compound	space group	functional	density of states within about 0.4 eV of the Fermi energy [states/eV per atom]
Ti₂WMoS₈	P3m1	rev-vdW-DF2	0.198